Simulation summary

CaSr2InO (P4/mmm) / DFT-LDA / atomic volume 24.6 Å³/atom